DFT results

Calculations on MgBe<sub>3</sub>Se<sub>4</sub> (I-42m, #121) (temperature: 300) with DFT-r2SCAN yield a lattice thermal conductivity along the most conductive direction at room temperature (BTE, r2SCAN) of 27.02 W/m-K, a directionally averaged lattice thermal conductivity κ<sub>l</sub> at room temperature for a monoisotopic composition (Peierls–Boltzmann equation, r2SCAN) of 30.97 W/m-K, a Γ<sub>4ph</sub>/Γ<sub>total</sub> of heat-carrying phonons at room temperature (r2SCAN, BTE) of 6.1 %, a phonon mean free path at 50% cumulative lattice thermal conductivity at room temperature (BTE, r2SCAN) of 133.5 nm, a BTE-calculated LTC along the a axis at room temperature using r2SCAN of 27.02 W/m-K and a lattice thermal conductivity along the b axis at room temperature (BTE, r2SCAN) of 27.02 W/m-K.
With DFT-r2SCAN, we obtain for Pt16Sn16S15 (R3) a shear elastic modulus of 58 GPa and a modulus of elasticity in tension of 149 GPa.
Calculations on Cs2RbKHf2Mo2N8 (P21) (temperature: 300) with DFT-r2SCAN yield a κ<sub>L</sub>,c(300 K) from DFT (r2SCAN) + phonon BTE of 0.88 W/m-K.
With DFT-r2SCAN, we obtain for Ca2Tm3As3TeS (Cm) (temperature: 300) a lattice thermal conductivity along the most conductive direction at room temperature (BTE, r2SCAN) of 6.22 W/m-K, a directionally averaged lattice thermal conductivity κ<sub>l</sub> at room temperature for a monoisotopic composition (Peierls–Boltzmann equation, r2SCAN) of 4.53 W/m-K, a Γ<sub>4ph</sub>/Γ<sub>total</sub> of heat-carrying phonons at room temperature (r2SCAN, BTE) of 6.7 %, a phonon mean free path at 50% cumulative lattice thermal conductivity at room temperature (BTE, r2SCAN) of 60.0 nm, a BTE-calculated LTC along the a axis at room temperature using r2SCAN of 3.35 W/m-K and a lattice thermal conductivity along the b axis at room temperature (BTE, r2SCAN) of 6.22 W/m-K.
Calculations on ScSb<sub>3</sub>O<sub>6</sub> (P2<sub>1</sub>, #4) with r²SCAN+rVV10 yield a magnetic moment per atom of 0.00 μB per atom.
With DFT-r2SCAN, we obtain for Na<sub>6</sub>LaSb<sub>3</sub> (132) (Immm, #71) a surface energy σ of 0.38 J m⁻².
With DFT-PBEsol, we obtain for SrAg<sub>4</sub>Au (20-21) (P-6m2, #187) a surface energy σ of 0.93 J m⁻².
With DFT-HSE06, we obtain for CuNbMoTe<sub>4</sub> (Pbcm, #57) a magnetic moment per atom of 0.00 μB per atom.
Calculations on (NO)(BF<sub>4</sub>) (Pnma, #62) with r²SCAN+rVV10 yield a ρ<sub>calc</sub> of 2.39 g/cm^3, a signed distance to the hull of all other phases (positive above) of -67 meV per atom and a cohesive energy (E<sub>coh</sub>) of 4.56 eV atom⁻¹. Experimentally, it has a density of 2.185 g/cm³ (rhombic, 298 K).
With DFT-r2SCAN, we obtain for YRuBe<sub>2</sub>B<sub>2</sub> (Pbam, #55) a B<sub>0</sub> of 170 GPa.
With DFT-HSE06, we obtain for Zn<sub>4</sub>W<sub>4</sub>Mo<sub>3</sub>N<sub>14</sub> (P-6m2, #187) a calculated E<sub>g</sub>^dir of 1.69 eV.
With DFT-HSE06, we obtain for Cs3NaMo2O8 (P-3m1) a calculated bandgap of 6.06 eV.
Calculations on Mg<sub>2</sub>GeS<sub>4</sub> (Pnma, #62) with r²SCAN+rVV10 yield a ρ<sub>calc</sub> of 2.91 g/cm^3, a signed distance to the hull of all other phases (positive above) of -39 meV per atom and a cohesive energy (E<sub>coh</sub>) of 4.04 eV atom⁻¹.
With rev-vdW-DF2, we obtain for Ta3N (Immm) a formation energy per atom of -0.66 eV atom⁻¹.
With DFT-r2SCAN, we obtain for Li<sub>5</sub>Ge<sub>3</sub>Sb (Amm2, #38) a volume per atom of 17.5 Å3/atom.
With PBEsol, with HSE06's band energies, we obtain for LiPN<sub>2</sub> (I-42d, #122) (carriers: holes) a hole mobility along the highest-mobility axis (full matrix elements) of 57 cm²/Vs, a basal-plane hole mobility (tetragonal, trigonal or hexagonal crystal) of 50 cm²/Vs, a hole mobility μ<sub>h</sub> along the tetragonal, trigonal or hexagonal c axis of 57 cm²/Vs, a μ(m*<sub>DOS</sub>/m<sub>0</sub>)^(3/2) for holes of 300 cm²/Vs, a momentum relaxation time τ<sub>m</sub> for holes of 37 fs and a p-type Seebeck coefficient magnitude predicted by that model for 10¹⁸ carriers/cm³ of 590 uV/K.
With Boltzmann equation in r²SCAN, with Ba's mass set to 226, we obtain for BaSrGe (Pnma, #62) (temperature: 300, mass of: Ba, mass: 226.0) a wave-like tunneling fraction of the lattice thermal conductivity at room temperature from the Boltzmann transport equation in r2SCAN with the mass of one element altered of 12.02 %, a four-phonon contribution to the total scattering rate of heat-carrying phonons at room temperature with one element's mass modified (BTE, r2SCAN) of 13.9 %, a phonon MFP at 50% κ<sub>L</sub> accumulation at room temperature from the r2SCAN BTE with the atomic mass of one element modified of 12.7 nm, a lattice thermal conductivity along the a axis at room temperature from the Boltzmann transport equation in r2SCAN with the atomic mass of one element changed of 0.75 W/m-K, a b-axis lattice thermal conductivity at room temperature (BTE, r2SCAN) with the atomic mass of one element changed of 0.96 W/m-K and a r²SCAN Boltzmann transport lattice thermal conductivity κ<sub>lat</sub> along c at room temperature with an artificial mass for one element of 0.91 W/m-K.
Calculations on YScTe<sub>2</sub>SeS (P1, #1) (temperature: 300) with DFT-r2SCAN yield a κ<sub>L</sub>,c(300 K) from DFT (r2SCAN) + phonon BTE of 1.15 W/m-K.
With MPB, on r²SCAN+rVV10 with the gap of HSE06, we obtain for Li<sub>2</sub>CuBN<sub>2</sub> (P4<sub>2</sub>/mnm, #136) a short-wavelength limit of anomalous group-velocity dispersion in a waveguide of 716 nm.
With DFT-HSE06, we obtain for Sr<sub>4</sub>PbTe<sub>5</sub> (R-3m, #166) a calculated E<sub>g</sub>^dir of 2.35 eV and a calculated E<sub>g</sub> (with SOC) of 1.56 eV.
With DFT-PBEsol, we obtain for CaYAlGe2 (Pnma) a volume per atom of 21.0 Å3/atom.
Calculations on K<sub>2</sub>Cd<sub>2</sub>Te<sub>3</sub> (C2/c, #15) with r²SCAN+rVV10 yield a volume per atom of 35.8 Å3/atom.
With DFT-PBEsol, we obtain for Mn<sub>2</sub>WSi (Fm-3m, #225) a B<sub>0</sub> of 298 GPa.
Calculations on K5Li2Sr2Te3 (P-3m1) with DFT-PBEsol yield a ρ<sub>calc</sub> of 2.28 g/cm^3, a signed distance to the hull of all other phases (positive above) of 53 meV per atom and a density of states at the Fermi level of 0.45 per eV per atom.